{"formula": "MnNiTe", "sg": "No. 160", "xc": "DFT (PBEsol)", "highest spin moment of any atom [Bohr magnetons]": 3.838}
{"formula": "MgVF₆", "sg": "No. 12", "case": "C2/m-ordered, unlike-pair fraction 100%", "xc": "DFT (r2SCAN)", "highest spin moment of any atom [Bohr magnetons]": 0.841}
{"formula": "SrCaIrGaO₆", "sg": "No. 8", "case": "+2% strain applied along the [001] axis", "xc": "DFT (r2SCAN)", "highest spin moment of any atom [Bohr magnetons]": 1.104, "strain-induced change in total energy [meV per atom]": 3.067, "uniaxial tensile stress (negative in compression) [GPa]": 4.434}
{"formula": "CsTlVF₂Br₄", "sg": "No. 119", "xc": "DFT (PBEsol)", "highest spin moment of any atom [Bohr magnetons]": 0.943}
{"formula": "α-oxygen", "case": "-4.5% equibiaxial strain in (100)", "xc": "rVV10+SOC", "highest spin moment of any atom [Bohr magnetons]": 0.809, "max. abs. orbital moment on a single atom [Bohr magnetons]": 0.001}
{"formula": "Cr2HfZr2S8", "sg": "C2/m", "xc": "HSE03", "highest spin moment of any atom [Bohr magnetons]": 3.098}
{"formula": "PdNiF6", "sg": "R-3", "case": "spins 90° spiral", "xc": "hybrid DFT (HSE06)", "highest spin moment of any atom [Bohr magnetons]": 1.742, "ΔE with respect to the FM-start solution [meV per Ni atom]": -3.455}
{"formula": "C₆H₁₅Cl₃CuN₂O", "sg": "No. 33", "case": "0.5 GPa", "xc": "HSE06+D3(BJ)", "highest spin moment of any atom [Bohr magnetons]": 0.693}
{"formula": "KSmSe2", "sg": "R-3m", "case": "+2% uniaxial strain along [11-20]", "xc": "hybrid DFT (HSE06)", "highest spin moment of any atom [Bohr magnetons]": 4.977}
{"formula": "Rb₂FeF₅", "sg": "No. 123", "xc": "DFT (LDA)", "highest spin moment of any atom [Bohr magnetons]": 4.025, "experiment": "Rb2FeF5 (Pnma): ordered moment = 3.5 μB (for Fe, 0 K, neutron diffraction)"}
{"formula": "Na₂FeBr₄", "sg": "No. 65", "case": "up-up-down spin configuration", "xc": "hybrid DFT (HSE06)", "highest spin moment of any atom [Bohr magnetons]": 3.639}
{"formula": "NiB2O4", "sg": "C2/c", "case": "spins up-up-down-down", "xc": "PBEsol+U", "highest spin moment of any atom [Bohr magnetons]": 1.759, "ΔE with respect to the FM-start solution [meV per Ni atom]": -0.273}
{"formula": "Tb3Ga5O12", "sg": "Ia-3d", "xc": "PBEsol+U", "highest spin moment of any atom [Bohr magnetons]": 5.892}
{"formula": "Ba₂RuNbO₆", "sg": "No. 139", "xc": "hybrid DFT (HSE06)", "highest spin moment of any atom [Bohr magnetons]": 0.827}
{"formula": "Rb2MgMnF6", "sg": "P4/mmm", "xc": "hybrid DFT (HSE06)", "remark": "not the ground state", "highest spin moment of any atom [Bohr magnetons]": 4.651}
{"formula": "NiS₂O₇", "sg": "No. 2", "xc": "DFT (r2SCAN)", "highest spin moment of any atom [Bohr magnetons]": 1.743}